DFT results

At the PET-MAD-S 1.6 (machine-learned potential) level, rhombohedral GaB<sub>6</sub>As<sub>5</sub>Sb<sub>2</sub> (space group R3m, rhombohedral) shows a lowest Γ-point phonon frequency excluding acoustic modes (imaginary reported as negative) of 49.12 1/cm. At the SevenNet-0 (machine-learned potential) level, orthorhombic Pb<sub>2</sub>SnTiO<sub>6</sub> (space group Pmm2, orthorhombic) shows a lowest Γ-point phonon frequency excluding acoustic modes (imaginary reported as negative) of -27.22 1/cm. At the GGA-PBEsol level, Sr2ZrSnO6 (space group I4/m) (+1.6% uniaxial strain along [001], other dimensions held) shows a lowest Γ-point phonon frequency excluding acoustic modes (imaginary reported as negative) of -66.51 1/cm, an average ε<sub>∞</sub> of 4.394, a directionally averaged long-wavelength refractive index of 2.096 and a signed birefringence (n<sub>ε</sub> − n<sub>ω</sub>) of 0.032. According to GGA-PBEsol, a 2D sheet of HfSTe (both in-plane lattice constants changed by -1.2%) has a lowest Γ-point phonon frequency excluding acoustic modes (imaginary reported as negative) of 90.04 1/cm. At the PET-OMat-S (machine-learned potential) level, cubic Cs<sub>2</sub>MoNaF<sub>6</sub> (space group Fm-3m, cubic) (ε<sub>biax</sub> = +2.4% in the (111) plane, all other strains zero) shows a lowest Γ-point phonon frequency excluding acoustic modes (imaginary reported as negative) of 59.19 1/cm. According to MACE-MPA-0+D3(BJ) (machine-learned potential), trigonal ordered MoSe<sub>1.5</sub>Te<sub>0.5</sub> (space group P3m1, trigonal) (-1.5% axial strain along [11-20] at fixed cross-section) has a lowest Γ-point phonon frequency excluding acoustic modes (imaginary reported as negative) of 21.12 1/cm. At the CHGNet 0.3.0 (machine-learned potential) level, CuAu-ordered In<sub>0.5</sub>Ga<sub>0.5</sub>Sb (ε<sub>biax</sub> = +1% in the (001) plane, all other strains zero) shows a lowest Γ-point phonon frequency excluding acoustic modes (imaginary reported as negative) of 37.52 1/cm. At the Stillinger-Weber (force field) level, trigonal Hg<sub>4</sub>S<sub>2</sub>SeTe (space group P3m1, trigonal) shows a lowest Γ-point phonon frequency excluding acoustic modes (imaginary reported as negative) of 29.95 1/cm. According to MACE-MPA-0 (machine-learned potential), RuFeTe4 (space group No. 10) (+2% uniaxial strain parallel to [010]) has a lowest Γ-point phonon frequency excluding acoustic modes (imaginary reported as negative) of 91.58 1/cm. According to GGA-PBEsol, cubic BaBrI (space group F-43m, cubic) (at the lattice parameters of BaClI) has a lowest Γ-point phonon frequency excluding acoustic modes (imaginary reported as negative) of 90.72 1/cm. At the GGA-PBEsol level, cubic ordered AlSb<sub>0.25</sub>As<sub>0.75</sub> (space group P-43m, cubic) (+1.5% (001) biaxial strain) shows a lowest Γ-point phonon frequency excluding acoustic modes (imaginary reported as negative) of 81.41 1/cm. According to GGA-PBEsol, dhcp Al (at 3 GPa) has a lowest Γ-point phonon frequency excluding acoustic modes (imaginary reported as negative) of 90.67 1/cm.